{"formula": "Ti4MoWC4", "sg": "#6", "case": "biaxial ε_∥ = +0.75%, (001) plane", "xc": "r2SCAN+rVV10", "DOS within ~0.2 eV of E_F [states/eV per atom]": 0.294}
{"formula": "PdAu2Sn4", "sg": "#166", "case": "+2% uniaxial strain parallel to [0001]", "xc": "LDA", "DOS within ~0.2 eV of E_F [states/eV per atom]": 0.421}
{"formula": "MgPd2Cu", "sg": "#123", "xc": "OFR2", "DOS within ~0.2 eV of E_F [states/eV per atom]": 0.216, "mean carrier speed at the Fermi energy [10⁵ m/s]": 7.814}
{"formula": "purple plague (AuAl2)", "sg": "Fm-3m", "xc": "MN12-SX", "DOS within ~0.2 eV of E_F [states/eV per atom]": 0.272, "mean carrier speed at the Fermi energy [10⁵ m/s]": 12.13}
{"formula": "SrMgPtGe2", "sg": "#119", "case": "biaxial ε_∥ = +2.25%, (001) plane", "xc": "LDA", "DOS within ~0.2 eV of E_F [states/eV per atom]": 0.374}
{"formula": "Cu4ZnAl", "sg": "#12", "case": "biaxial ε_∥ = -1.5%, (100) plane", "xc": "PBEsol", "DOS within ~0.2 eV of E_F [states/eV per atom]": 0.270, "E(ε) − E(0) [meV atom⁻¹]": 3.777, "half-trace of the in-plane stress tensor (compression negative) [GPa]": -2.994}
{"formula": "Ag2LaPtGa", "sg": "#107", "xc": "AM05", "DOS within ~0.2 eV of E_F [states/eV per atom]": 0.362}
{"formula": "Ru4NiPdAl4", "sg": "#38", "case": "-1.5% uniaxial strain parallel to [001]", "xc": "PBEsol", "DOS within ~0.2 eV of E_F [states/eV per atom]": 1.076, "E(ε) − E(0) [meV atom⁻¹]": 1.171, "uniaxial stress (+ tensile, − compressive) [GPa]": -1.985}
{"formula": "ZnZrRuRh", "sg": "F-43m", "xc": "r2SCAN-L", "DOS within ~0.2 eV of E_F [states/eV per atom]": 0.693, "mean carrier speed at the Fermi energy [10⁵ m/s]": 4.217}
{"formula": "La7In", "sg": "#225", "xc": "PBEsol", "DOS within ~0.2 eV of E_F [states/eV per atom]": 1.253}
{"formula": "Rh4Ni", "sg": "I4/m", "case": "at 10 GPa", "xc": "r2SCAN", "DOS within ~0.2 eV of E_F [states/eV per atom]": 1.379}
{"formula": "TaIrRhZn", "sg": "#119", "xc": "r2SCAN", "DOS within ~0.2 eV of E_F [states/eV per atom]": 0.271, "mean carrier speed at the Fermi energy [10⁵ m/s]": 7.453}
{"formula": "Mg6LaZr", "sg": "P4/mmm", "xc": "TPSS", "DOS within ~0.2 eV of E_F [states/eV per atom]": 0.590}
{"formula": "Ta3Cr", "sg": "P4/mmm", "xc": "r2SCAN+SOC", "DOS within ~0.2 eV of E_F [states/eV per atom]": 1.216, "mean carrier speed at the Fermi energy [10⁵ m/s]": 4.094}
{"formula": "Sc3S", "sg": "#63", "xc": "r2SCAN", "DOS within ~0.2 eV of E_F [states/eV per atom]": 0.879, "polycrystalline shear modulus in the Voigt-Reuss-Hill approximation [GPa]": 46.28, "polycrystalline Young's modulus (Hill) [GPa]": 115.2, "ν (Hill average)": 0.244, "longitudinal acoustic velocity (polycrystalline average) [km s⁻¹]": 6.295, "polycrystalline transverse sound velocity [km s⁻¹]": 3.663}
{"formula": "Ca2Ag3Sn", "sg": "#166", "xc": "PBEsol", "DOS within ~0.2 eV of E_F [states/eV per atom]": 0.482, "direction-averaged Drude plasma frequency [eV]": 4.598, "ħω_p,ab [eV]": 4.132, "intraband plasma energy for polarisation parallel to the c axis [eV]": 5.410, "mean ρ_0 × λ over crystal directions [10⁻¹⁶ Ω m²]": 15.63, "bulk resistivity × MFP, basal plane [10⁻¹⁶ Ω m²]": 18.34}
{"formula": "Ti3Mn2Pd", "sg": "P4/mmm", "case": "on the lattice of Hf3Mn2Pd", "xc": "HSE06", "DOS within ~0.2 eV of E_F [states/eV per atom]": 0.186}
{"formula": "TaPt", "sg": "#51", "case": "+1% uniaxial strain parallel to [001]", "xc": "LDA", "DOS within ~0.2 eV of E_F [states/eV per atom]": 0.830, "mean carrier speed at the Fermi energy [10⁵ m/s]": 3.887}
{"formula": "diyttrium carbide electride", "sg": "#166", "xc": "HSE06", "DOS within ~0.2 eV of E_F [states/eV per atom]": 0.566, "mean carrier speed at the Fermi energy [10⁵ m/s]": 2.234}
{"formula": "Zn2Sn2SSe2Te", "sg": "#25", "xc": "r2SCAN+SOC", "DOS within ~0.2 eV of E_F [states/eV per atom]": 0.228}
{"formula": "Ag2HfZn3", "sg": "#123", "xc": "LDA", "DOS within ~0.2 eV of E_F [states/eV per atom]": 0.384}
{"formula": "PdCu2In", "sg": "P4/mmm", "xc": "MS2", "DOS within ~0.2 eV of E_F [states/eV per atom]": 0.389, "mean carrier speed at the Fermi energy [10⁵ m/s]": 7.227}
{"formula": "ZrNb3C3", "sg": "#160", "case": "at p = 3 GPa", "xc": "PBEsol", "remark": "doubtful: the average over energy may be far from the value at the Fermi level itself, and can even change the other way", "DOS within ~0.2 eV of E_F [states/eV per atom]": 0.599}
{"formula": "Au2NiIn", "sg": "#119", "case": "in the Au2AgIn lattice", "xc": "PBEsol", "DOS within ~0.2 eV of E_F [states/eV per atom]": 0.493, "mean carrier speed at the Fermi energy [10⁵ m/s]": 6.431, "maximum spin magnetic moment on a single atom [μ_B]": 0.000, "direction-averaged Drude plasma frequency [eV]": 5.738, "ħω_p,ab [eV]": 5.117, "intraband plasma energy for polarisation parallel to the c axis [eV]": 6.811}